Simulation summary

PBE+D3 run on Cs2Mg2Br3I3 (Pm, monoclinic) (remark: doubtful: it includes the strain energy of another functional's geometry) finished: formation energy per atom = -1.73 eV atom⁻¹
PET-OMAD-S (machine-learned potential) run on Bi2Te3-type In2Te3, 2D slab, 1L nanosheet (remark: doubtful: it includes the strain energy of another functional's geometry) finished: formation energy per atom = -0.22 eV atom⁻¹
SevenNet-l3i5+D3(BJ) (machine-learned potential) run on SrBiS2F (P4/nmm, tetragonal) finished: formation energy per atom = -1.93 eV atom⁻¹
r²SCAN run on ordered GaAs0.2Sb0.8 (Cm, monoclinic) finished: formation energy per atom = -0.26 eV atom⁻¹
PBE run on Al2In2BP5 (Cm) finished: formation energy per atom = -0.27 eV atom⁻¹
PET-OMAD-S+D3(BJ) (machine-learned potential) run on InSbSeTe2 (R3m, rhombohedral), 2D slab, 1L nanosheet finished: formation energy per atom = -0.08 eV atom⁻¹
PET-OMat-S (machine-learned potential) run on RhPt3 (Pm-3m) finished: formation energy per atom = -0.01 eV atom⁻¹
PW91 run on Sr2CrReO6 (Fm-3m) (remark: doubtful: it includes the strain energy of another functional's geometry) finished: formation energy per atom = -2.48 eV atom⁻¹
PET-MAD-S 1.6 (machine-learned potential) run on YIrC2 (Amm2, orthorhombic) finished: formation energy per atom = -0.45 eV atom⁻¹
PBE+D3 run on CsNa4Ba (P-6m2, hexagonal) (remark: doubtful: it includes the strain energy of another functional's geometry) finished: formation energy per atom = 0.02 eV atom⁻¹
PET-MAD-S 1.6 (machine-learned potential) run on TaWSe4 (C2/m, monoclinic) (remark: doubtful: it includes the strain energy of another functional's geometry) finished: formation energy per atom = -0.76 eV atom⁻¹
PBE+rVV10L run on ordered CuIn0.5Al1.5 (Fmm2, orthorhombic) (remark: doubtful: it includes the strain energy of another functional's geometry) finished: formation energy per atom = -0.06 eV atom⁻¹
revTPSS run on ordered Si0.625Ge0.375 (P1, triclinic) (remark: doubtful: it includes the strain energy of another functional's geometry) finished: formation energy per atom = 0.13 eV atom⁻¹
PBE run on MnP-type PdSi (remark: doubtful: it includes the strain energy of another functional's geometry) finished: formation energy per atom = -0.52 eV atom⁻¹ [expt.: formation enthalpy = -57.7 kJ/mol (298 K)]
PBE run on ordered Ga0.5Al0.5N (Pmn21, orthorhombic) finished: formation energy per atom = -0.93 eV atom⁻¹
MACE-MPA-0 (machine-learned potential) run on SnPbSeTe (P4/nmm) finished: formation energy per atom = -0.43 eV atom⁻¹
MACE-MPA-0+D3(BJ) (machine-learned potential) run on CaHfO2Te (I4mm, tetragonal) finished: formation energy per atom = -2.75 eV atom⁻¹
r²SCAN run on MnFePtNi (P4mm, tetragonal) (remark: doubtful: it includes the strain energy of another functional's geometry) finished: formation energy per atom = -0.28 eV atom⁻¹
PBE run on Ag3Sn (Pmmn, orthorhombic) finished: formation energy per atom = -0.03 eV atom⁻¹ [expt.: formation enthalpy = -16.7 kJ/mol, or -0.0433 eV/atom (ε, 298 K, nominal composition Ag0.744Sn0.256, tin solution calorimetry)]
PET-MAD-S 1.6 (machine-learned potential) run on ordered InTe0.5Se0.5, 2D slab finished: formation energy per atom = -0.55 eV atom⁻¹
PBEsol+D3(BJ) run on LaOBiSeS, sheet (remark: doubtful: it includes the strain energy of another functional's geometry) finished: formation energy per atom = -1.72 eV atom⁻¹
vdW-DF2 run on Cr2IBr5, sheet (remark: doubtful: it includes the strain energy of another functional's geometry) finished: formation energy per atom = -1.02 eV atom⁻¹
PBE run on Hf2TiGeO8 (P2) finished: formation energy per atom = -2.91 eV atom⁻¹
PBEsol run on Hf6CN5 (C2/m) finished: formation energy per atom = -1.85 eV atom⁻¹
LDA run on TiAl2 (Cmmm, orthorhombic) finished: formation energy per atom = -0.46 eV atom⁻¹
RPBE run on ordered In0.5Ga0.5N (I-42d, tetragonal) (remark: doubtful: it includes the strain energy of another functional's geometry) finished: formation energy per atom = -0.14 eV atom⁻¹
PBE run on TeCrO6 (Pm, monoclinic), 2D slab, 1L nanosheet (remark: doubtful: it includes the strain energy of another functional's geometry) finished: formation energy per atom = -0.80 eV atom⁻¹
PBE run on MgZnCdO3 (Cm, monoclinic) finished: formation energy per atom = -1.69 eV atom⁻¹
LDA run on AgAlSSe (Cc) finished: formation energy per atom = -0.73 eV atom⁻¹
LDA run on ordered Mg0.75Zn0.25I2 (P-3m1, trigonal) finished: formation energy per atom = -1.53 eV atom⁻¹
MACE-MPA-0 (machine-learned potential) run on ordered PbSe0.5S0.5 (P4/mmm, tetragonal) finished: formation energy per atom = -0.55 eV atom⁻¹
PBEsol run on Pd2Au3Cu2Si3 (P2/m, monoclinic) finished: formation energy per atom = -0.16 eV atom⁻¹